Computed values

When the reaction O-H* + HfCl4 → O-HfCl3* + HCl on aminated (001) surface of monoclinic HfO2 with bridging NH2 and OH densities of 3.8 and 3.8 nm⁻², respectively (A = 1.06 nm² per cell) is calculated with r2SCAN+rVV10 (remark: not checked against measurements; the slab has a lower form), the ΔE, separated reactants → adsorbed products is -2.27 eV, the ΔE_rxn (separated reactants → separated products) is -1.65 eV and the by-product desorption energy is 0.62 eV.
We ran optB88-vdW//r2SCAN+rVV10 on the reaction [C6H6N]* + MoCl5 → Cl* + [C6H6N]MoCl4* at a full inhibitor layer of aniline (bound by aniline → C6H6N* + ½ H2; 3.7 per nm²) on clean Cu(110) (A = 1.08 nm² per cell) (remark: not checked against measurements) and found that its ΔE, separated reactants → adsorbed products is -1.20 eV.
We ran r2SCAN+rVV10 on the reaction Ru(cymene)(chd·H)* + H2 → RuH(cymene)* + chd·H2 on amorphous SiO2 with 4.1 OH/nm² after O-H* + Ru(cymene)(chd) → O-Ru(cymene)(chd·H)* (A = 1.45 nm² per cell) (remark: not checked against measurements; a structure isn't fully relaxed; one patch of a glass that a learned potential made; the precursor's own reaction is doubtful; the slab has a lower form) and found that its ΔE, separated reactants → adsorbed products is 0.91 eV, its ΔE_rxn (separated reactants → separated products) is 0.99 eV and its by-product desorption energy is 0.08 eV.
When the reaction Mo(CO)6 → Mo(CO)5* + CO* at a full inhibitor layer of aniline (bound by aniline → C6H6N* + ½ H2; 4.5 per nm²), less one molecule per cell, on clean (100) surface of TiN (A = 1.78 nm² per cell) is calculated with r2SCAN+rVV10 (remark: not checked against measurements), the ΔE, separated reactants → adsorbed products is 0.26 eV.